Calculations on rhombohedral C6K2Ni2O15 (R-3c) with r2SCAN+U yield a compression modulus of 36 GPa.

Calculations on Li8Ti18N27 (P-31m) with r2SCAN yield a compression modulus of 159 GPa.

With r2SCAN, we obtain for trigonal Au9C16PdPt2Ta8Ti12 (P-3m1) a compression modulus of 212 GPa.

Calculations on hexagonal Al5GeSr5 (P-6m2) with r2SCAN+rVV10 yield a compression modulus of 40 GPa.